Computed values

W2SeTe3 (P2/m), sheet, 4 layers by r2SCAN -> electron effective mass 0.49 m_e
monoclinic Al<sub>2</sub>Se<sub>2</sub>S<sub>3</sub> (C2/m, monoclinic) by PBEsol+D3 -> electron effective mass 0.27 m_e
rhombohedral Hf<sub>2</sub>PdNiSi<sub>2</sub> (R3m, rhombohedral) by r2SCAN (remark: doubtful) -> electron effective mass 0.71 m_e
rhombohedral H<sub>3</sub>OBr (R3m, rhombohedral) by HSE06+D3 -> electron effective mass 0.38 m_e
rhombohedral SnZnSSe (R3m, rhombohedral), two-dimensional structure, 2 layers by rev-vdW-DF2 (remark: doubtful) -> electron effective mass 0.48 m_e
orthorhombic Rb<sub>3</sub>Na<sub>6</sub>Sb<sub>2</sub>AsO<sub>12</sub> (I222, orthorhombic) by r2SCAN -> electron effective mass 0.50 m_e
triclinic ordered Ta<sub>0.5</sub>Nb<sub>1.5</sub>S<sub>5</sub> (P1, triclinic) by r2SCAN -> electron effective mass 0.27 m_e
orthorhombic ordered In<sub>0.4</sub>Al<sub>0.6</sub>Sb (Imm2, orthorhombic) by PBEsol -> electron effective mass 0.05 m_e